First-principles data

With HSE06+D3(BJ), we obtain for TaO₂ (R3̄m) a DOS near EF (about ±0.2 eV) of 0.498 states/eV per atom.
Calculations on TiNi2Ga (P4/mmm) (-1.6% biaxial strain in the (001) plane) with optB86b-vdW yield a DOS near EF (about ±0.2 eV) of 0.834 states/eV per atom and an average Fermi velocity of 2.970 10⁵ m/s.
Calculations on CuTi₄Al₅ (P4/mmm) (under +2.25% shear between [001] and [110]) with DFT-PBEsol yield a DOS near EF (about ±0.2 eV) of 0.743 states/eV per atom, an E_strained − E_unstrained of 2.841 meV atom⁻¹ and a shear stress σs of 2.661 GPa.
Calculations on Nb₂PtLi₃ (Pmm2) (lattice parameters set to Nb₂PtPd₃ values) with DFT-r2SCAN yield a DOS near EF (about ±0.2 eV) of 0.603 states/eV per atom.